tetragonal BeZnSnGeP4 (space group I-4, #82), (100)-oriented surface, 8.1 Å film by GGA-PBEsol → IP 4.98 eV
orthorhombic indium(I) iodide (space group Cmcm, #63), (010)-oriented surface, 18.6 Å film by DFT-LDA → IP 4.62 eV
monoclinic HZO (space group P2_1, #4), (001)-oriented surface, 15.9 Å film by HSE06@PBE → IP 5.55 eV
trigonal SrMg2N2 (space group P-3m1, #164), (11-20)-oriented surface, 7.3 Å film by GGA-PBEsol → IP 2.87 eV